Formula  System  Theory  Remark  Hydrogen-to-deuterium isotope effect on the forward reaction rate at 125 °C  Hydrogen-to-deuterium isotope effect on the forward reaction rate at 400 °C
threefold-coordinated N with a dangling bond (bonded to three Ga) near the Al2O3/GaN(0001) interface  1.0 Å into the GaN from interface 2, the N face, (000-1), of GaN against Al2O3, total charge 0, reaction: N-H → bare N + H on a nearby anion  r2SCAN + harmonic transition-state theory  one path at one site in one model; only H's modes are counted; no tunnelling; not checked against measurements  4.0  2.4